Crystal  Space group  Method  Result
La2AsTe  No. 166  DFT (r2SCAN)  N(E) within ~0.4 eV of E_F 0.415 states/eV per atom
NbZr3Se8  No. 166  rev-vdW-DF2  E_f -1.20 eV atom⁻¹